Calculated properties

| compound | symmetry | functional | remark | result |
|---|---|---|---|---|
| C14H19NO2 | P2_1, no. 4 | HSE | - | theoretical minimum direct band gap 4.53 eV; theoretical fundamental gap including spin–orbit effects 4.50 eV |
| C16H16N2 | P2_1/c, no. 14 | HSE | - | theoretical minimum direct band gap 3.16 eV; theoretical fundamental gap including spin–orbit effects 3.16 eV |
| Co2 F8 Pb1 | I-42m, no. 121 | HSE | - | theoretical minimum direct band gap 3.11 eV; theoretical fundamental gap including spin–orbit effects 2.92 eV |
| RbKAgAs | Ama2 | r2SCAN+rVV10 | - | theoretical minimum direct band gap 1.53 eV |
| Li2CdSiO4 | Pnma | HSE | - | theoretical minimum direct band gap 4.76 eV; theoretical fundamental gap including spin–orbit effects 4.61 eV |
| Rb3 Se6 Tm1 Y2 | C2/m, no. 12 | HSE | 4f levels left out | theoretical minimum direct band gap 3.29 eV |
| C12H8CuN4S2 | C2/c, no. 15 | HSE | - | theoretical minimum direct band gap 3.00 eV |
| F6 Ga1 In1 Si1 | P3m1, no. 156 | HSE | - | theoretical minimum direct band gap 5.24 eV; theoretical fundamental gap including spin–orbit effects 5.18 eV |
| Rb3CmO4 | P2/c, no. 13 | HSE | - | theoretical minimum direct band gap 1.73 eV; theoretical fundamental gap including spin–orbit effects 1.79 eV |
| Ga1 Sc1 Se5 Sr2 | Cmc2_1, no. 36 | HSE | - | theoretical minimum direct band gap 2.23 eV; theoretical fundamental gap including spin–orbit effects 2.10 eV; theoretical smallest direct gap including spin–orbit coupling (SOC) 2.10 eV |
| C14H12N2O5S | P2_1, no. 4 | HSE | - | theoretical minimum direct band gap 3.34 eV; theoretical fundamental gap including spin–orbit effects 3.34 eV |
| Na6CeO5 | I4mm | HSE | - | theoretical minimum direct band gap 4.08 eV; theoretical fundamental gap including spin–orbit effects 4.03 eV; theoretical smallest direct gap including spin–orbit coupling (SOC) 4.07 eV |
| Cl6 Cs2 In1 K1 | Fm-3m, no. 225 | HSE | - | theoretical minimum direct band gap 5.18 eV; theoretical fundamental gap including spin–orbit effects 5.16 eV |
| Co1 O6 Sr2 Zr1 | Fm-3m, no. 225 | HSE | - | theoretical minimum direct band gap 2.35 eV |
| Ag1 Bi2 Cs5 | R-3m, no. 166 | r2SCAN+rVV10 | - | theoretical minimum direct band gap 1.37 eV; theoretical fundamental gap including spin–orbit effects 0.70 eV |
| K2 O6 Pu1 Rb2 | C2/m, no. 12 | HSE | - | theoretical minimum direct band gap 2.66 eV; theoretical fundamental gap including spin–orbit effects 2.19 eV; theoretical smallest direct gap including spin–orbit coupling (SOC) 2.19 eV |